DFT results

Q: What does r2SCAN+rVV10 give for monoclinic GaSnICl4 (C2/m)?
A: The nearest-neighbour bond length d(Ga–Cl) is 2.17 Å, the nearest-neighbour bond length d(Sn–Cl) is 2.87 Å and the nearest-neighbour bond length d(Sn–I) is 2.92 Å.

Task: estimate the r²SCAN result for orthorhombic Ti3VN4 (Cmmm).
Answer: nearest-neighbour bond length d(Ti–N) 2.10 Å and nearest-neighbour bond length d(V–N) 2.11 Å

Q: What does r2SCAN+rVV10 give for Mo2Te3Se (Pm)?
A: The nearest-neighbour bond length d(Mo–Se) is 2.50 Å and the nearest-neighbour bond length d(Mo–Te) is 2.68 Å.

Task: estimate the r2SCAN+rVV10 result for monoclinic KNbPdTe3 (P21/m).
Answer: nearest-neighbour bond length d(Pd–Te) 2.66 Å, nearest-neighbour bond length d(Nb–Te) 2.70 Å and nearest-neighbour bond length d(K–Te) 3.45 Å

Q: What does r²SCAN give for monoclinic MgP2O6 (C2/c)?
A: The nearest-neighbour bond length d(P–O) is 1.48 Å and the nearest-neighbour bond length d(Mg–O) is 2.01 Å.

Q: What does r²SCAN give for triclinic Ag2F5 (P-1)?
A: The nearest-neighbour bond length d(Ag–F) is 1.91 Å.

Q: What does r²SCAN give for barium monoferrite (BaFe2S4)?
A: The nearest-neighbour bond length d(Fe–S) is 2.22 Å and the nearest-neighbour bond length d(Ba–S) is 3.31 Å.

Q: What does r2SCAN+rVV10 give for monoclinic C6H5Ag2BrO5S (P21/c)?
A: The nearest-neighbour bond length d(Ag–O) is 2.19 Å and the nearest-neighbour bond length d(Ag–C) is 2.42 Å.

Task: estimate the r²SCAN result for Sr2WO5 (Pnma).
Answer: nearest-neighbour bond length d(W–O) 1.83 Å and nearest-neighbour bond length d(Sr–O) 2.45 Å

Task: estimate the r²SCAN result for hexagonal CeAgAu (P-6m2).
Answer: nearest-neighbour bond length d(Ag–Au) 2.75 Å and nearest-neighbour bond length d(Ce–Ag) 3.29 Å

Q: What does r2SCAN+U give for orthorhombic VO2 (Pnma)?
A: The nearest-neighbour bond length d(V–O) is 1.67 Å.

Task: estimate the r2SCAN+rVV10 result for 2H-WS2 (P63/mmc).
Answer: nearest-neighbour bond length d(W–S) 2.41 Å